Computed values

HfZrGe in P4/nmm; MACE-MPA-0 (machine-learned potential); C44: 65.02 GPa; polycrystalline Poisson's ratio ν (Hill average): 0.270
CsMg2Cd2As3 in P4mm; PET-OMat-S (machine-learned potential); C44: 8.83 GPa; polycrystalline Poisson's ratio ν (Hill average): 0.255; longitudinal sound speed in the polycrystalline material: 3.147 km/s; polycrystalline shear wave velocity: 1.805 km/s; Debye temperature from elastic constants: 195.9 K
CuAsSe in P-3m1; PET-OMat-S (machine-learned potential); C44: 19.42 GPa; polycrystalline Poisson's ratio ν (Hill average): 0.368; longitudinal sound speed in the polycrystalline material: 4.039 km/s; polycrystalline shear wave velocity: 1.845 km/s; Debye temperature from elastic constants: 220.7 K
ordered GaP0.5As0.25Sb0.25 in P-4m2; GFN1-xTB (tight binding); C44: 36.49 GPa; polycrystalline Poisson's ratio ν (Hill average): 0.299; Vickers hardness (empirical model): 4.412 GPa; longitudinal sound speed in the polycrystalline material: 4.714 km/s; polycrystalline shear wave velocity: 2.524 km/s; Debye temperature from elastic constants: 289.6 K
ScPdAg in I4mm; PET-OMat-S (machine-learned potential); C44: 44.18 GPa; polycrystalline Poisson's ratio ν (Hill average): 0.356
Ta5Mo3 in P4/mmm; MACE-MPA-0 (machine-learned potential); C44: 50.37 GPa; polycrystalline Poisson's ratio ν (Hill average): 0.369; longitudinal sound speed in the polycrystalline material: 4.906 km/s; polycrystalline shear wave velocity: 2.232 km/s; Debye temperature from elastic constants: 290.4 K
AcInSe2 in R-3m; PET-OMat-S (machine-learned potential); C44: 17.18 GPa; polycrystalline Poisson's ratio ν (Hill average): 0.283; longitudinal sound speed in the polycrystalline material: 2.969 km/s; polycrystalline shear wave velocity: 1.632 km/s; Debye temperature from elastic constants: 166.3 K
ordered Hg0.5Cd0.5S0.5Te0.5 in R3m; MACE-MPA-0 (machine-learned potential); C44: 11.55 GPa; polycrystalline Poisson's ratio ν (Hill average): 0.346; longitudinal sound speed in the polycrystalline material: 3.032 km/s; polycrystalline shear wave velocity: 1.471 km/s; Debye temperature from elastic constants: 155.4 K
ordered Cd0.8Hg0.2S0.4Se0.6 in R3m; PET-OMAD-S (machine-learned potential); C44: 12.69 GPa; polycrystalline Poisson's ratio ν (Hill average): 0.374; longitudinal sound speed in the polycrystalline material: 3.535 km/s; polycrystalline shear wave velocity: 1.586 km/s; Debye temperature from elastic constants: 177.8 K
ZnGa4As4S in R3m; PET-OMat-S (machine-learned potential); C44: 32.48 GPa; polycrystalline Poisson's ratio ν (Hill average): 0.246; longitudinal sound speed in the polycrystalline material: 4.758 km/s; polycrystalline shear wave velocity: 2.761 km/s; Debye temperature from elastic constants: 319.8 K
Hg2Ga2O5 in R3m; DFT-PBEsol; C44: 16.19 GPa; polycrystalline Poisson's ratio ν (Hill average): 0.427; longitudinal sound speed in the polycrystalline material: 4.361 km/s; polycrystalline shear wave velocity: 1.557 km/s; Debye temperature from elastic constants: 225.2 K
Ga2SbSe4 in I4/m; PET-OMAD-S (machine-learned potential); C44: 13.98 GPa; polycrystalline Poisson's ratio ν (Hill average): 0.172; longitudinal sound speed in the polycrystalline material: 2.985 km/s; polycrystalline shear wave velocity: 1.879 km/s; Debye temperature from elastic constants: 210.4 K
MnCoNiCd in F-43m; DFT-HSE06; C44: 74.93 GPa; maximum spin magnetic moment on a single atom: 4.221 Bohr magnetons; polycrystalline Poisson's ratio ν (Hill average): 0.192; longitudinal sound speed in the polycrystalline material: 3.002 km/s; polycrystalline shear wave velocity: 1.853 km/s; Debye temperature from elastic constants: 249.1 K
PdInSn in F-43m; DFT-PBEsol; C44: 30.13 GPa; polycrystalline Poisson's ratio ν (Hill average): 0.355; longitudinal sound speed in the polycrystalline material: 3.858 km/s; polycrystalline shear wave velocity: 1.827 km/s; Debye temperature from elastic constants: 219.2 K
LiCdSeCl in R3m; PET-OMAD-S (machine-learned potential); C44: 5.28 GPa; polycrystalline Poisson's ratio ν (Hill average): 0.379; longitudinal sound speed in the polycrystalline material: 3.242 km/s; polycrystalline shear wave velocity: 1.429 km/s; Debye temperature from elastic constants: 163.4 K
ZrMg2Ga in I4/mmm; DFT-PBEsol; C44: 24.78 GPa
BeSnGe2P4 in I-4; MACE-MPA-0 (machine-learned potential); C44: 14.96 GPa; polycrystalline Poisson's ratio ν (Hill average): 0.416; longitudinal sound speed in the polycrystalline material: 4.034 km/s; polycrystalline shear wave velocity: 1.526 km/s; Debye temperature from elastic constants: 187.5 K
HgAl4Sb4S in R3m; PET-OMat-S (machine-learned potential); C44: 22.20 GPa; polycrystalline Poisson's ratio ν (Hill average): 0.277; longitudinal sound speed in the polycrystalline material: 4.165 km/s; polycrystalline shear wave velocity: 2.312 km/s; Debye temperature from elastic constants: 247.8 K
HgIn4As4Se in R3m; DFT-PBEsol; C44: 20.76 GPa; polycrystalline Poisson's ratio ν (Hill average): 0.311; longitudinal sound speed in the polycrystalline material: 3.757 km/s; polycrystalline shear wave velocity: 1.968 km/s; Debye temperature from elastic constants: 215.0 K
RuCd2 in P4/mmm; MACE-MPA-0 (machine-learned potential); C44: 45.48 GPa; polycrystalline Poisson's ratio ν (Hill average): 0.317; longitudinal sound speed in the polycrystalline material: 3.789 km/s; polycrystalline shear wave velocity: 1.963 km/s; Debye temperature from elastic constants: 232.5 K
ordered Ga0.8Al0.2Sb in R3m; PET-MAD-S 1.6+D3(BJ) (machine-learned potential); C44: 24.82 GPa; polycrystalline Poisson's ratio ν (Hill average): 0.269; Vickers hardness (empirical model): 4.247 GPa; longitudinal sound speed in the polycrystalline material: 4.093 km/s; polycrystalline shear wave velocity: 2.299 km/s; Debye temperature from elastic constants: 249.2 K
SrAg2Te2 in I4/mmm; PET-OMAD-S (machine-learned potential); C44: 14.06 GPa; polycrystalline Poisson's ratio ν (Hill average): 0.329; longitudinal sound speed in the polycrystalline material: 3.279 km/s; polycrystalline shear wave velocity: 1.655 km/s; Debye temperature from elastic constants: 185.2 K
MgLaPt in P4/nmm; MACE-MPA-0 (machine-learned potential); C44: 30.01 GPa; polycrystalline Poisson's ratio ν (Hill average): 0.349; longitudinal sound speed in the polycrystalline material: 3.204 km/s; polycrystalline shear wave velocity: 1.542 km/s; Debye temperature from elastic constants: 179.8 K
LaNi2Ag3 in P6/mmm; SevenNet-l3i5 (machine-learned potential); C44: 42.83 GPa; polycrystalline Poisson's ratio ν (Hill average): 0.315; longitudinal sound speed in the polycrystalline material: 4.053 km/s; polycrystalline shear wave velocity: 2.109 km/s; Debye temperature from elastic constants: 265.4 K
ordered MgHf0.5Zr0.5Rh2 in P4/mmm; PET-MAD-S 1.6 (machine-learned potential); C44: 78.46 GPa; polycrystalline Poisson's ratio ν (Hill average): 0.307; longitudinal sound speed in the polycrystalline material: 5.135 km/s; polycrystalline shear wave velocity: 2.709 km/s; Debye temperature from elastic constants: 358.6 K
Cu2CdGeS4 in I-42m; PET-OMAD-S (machine-learned potential); C44: 37.03 GPa; polycrystalline Poisson's ratio ν (Hill average): 0.344; longitudinal sound speed in the polycrystalline material: 4.882 km/s; polycrystalline shear wave velocity: 2.382 km/s; Debye temperature from elastic constants: 296.9 K
BaPtAl2 in R-3m; PET-OMat-S (machine-learned potential); C44: 16.38 GPa; polycrystalline Poisson's ratio ν (Hill average): 0.291; longitudinal sound speed in the polycrystalline material: 3.838 km/s; polycrystalline shear wave velocity: 2.083 km/s; Debye temperature from elastic constants: 235.8 K
Mo2IrNi in P4/mmm; PET-OMAD-S (machine-learned potential); C44: 167.6 GPa; polycrystalline Poisson's ratio ν (Hill average): 0.289; longitudinal sound speed in the polycrystalline material: 5.784 km/s; polycrystalline shear wave velocity: 3.153 km/s; Debye temperature from elastic constants: 437.7 K
Y2IrAuC in P4/mmm; PET-OMat-S (machine-learned potential); C44: 33.42 GPa; polycrystalline Poisson's ratio ν (Hill average): 0.297; longitudinal sound speed in the polycrystalline material: 4.385 km/s; polycrystalline shear wave velocity: 2.355 km/s; Debye temperature from elastic constants: 291.2 K
RbNa2TaSe4 in I-42m; PET-OMat-S (machine-learned potential); C44: 7.45 GPa; polycrystalline Poisson's ratio ν (Hill average): 0.336; longitudinal sound speed in the polycrystalline material: 2.500 km/s; polycrystalline shear wave velocity: 1.242 km/s; Debye temperature from elastic constants: 129.3 K
CdHg2Zn3Te6 in P3m1; DFT-PBEsol; C44: 15.45 GPa; polycrystalline Poisson's ratio ν (Hill average): 0.328; longitudinal sound speed in the polycrystalline material: 3.221 km/s; polycrystalline shear wave velocity: 1.629 km/s; Debye temperature from elastic constants: 172.9 K
MgCaScIn in F-43m; DFT-HSE06; C44: 49.86 GPa; polycrystalline Poisson's ratio ν (Hill average): 0.230; longitudinal sound speed in the polycrystalline material: 4.874 km/s; polycrystalline shear wave velocity: 2.888 km/s; Debye temperature from elastic constants: 323.9 K